DFT results

Q: What does RPBE//r²SCAN+rVV10 give for the reaction F(g) → F(surface) on initially bare Si0.5Ge0.5(100), with buckled dimers (p(2×2)), after adsorbing 16.3 F per nm² (1.23 nm² surface cell) (remark: r2SCAN+rVV10 missed its lab check on metals; a rebuilt layer, which a real surface needn't reach; one random arrangement of the alloy)?
A: The mean reaction energy (from zero up to this coverage) is -4.87 eV.

Task: estimate the r²SCAN + Boltzmann transport with a constant mean free path result for Mo2As3 [C2/m] (r2SCAN structure, axes b < c < a) (remark: not checked against measurements).
Answer: transverse orbital magnetoresistance Δρ/ρ (averaged over three axes, with field times mean free path at 100 T nm) 2.5 %, transverse orbital magnetoresistance Δρ/ρ (averaged over three axes, with field times mean free path at 1000 T nm) 75 %, longitudinal orbital magnetoresistance Δρ/ρ (averaged over three axes, with field times mean free path at 100 T nm) 1.3 % and longitudinal orbital magnetoresistance Δρ/ρ (averaged over three axes, with field times mean free path at 1000 T nm) 27 %